MnRh3Pt (P21/m) was studied in PBEsol+DMFT (remark: not the ground state), where its largest persistent d-electron local moment in the paramagnet equals 3.323 Bohr magnetons and its largest instantaneous d-shell magnetic moment equals 3.569 Bohr magnetons.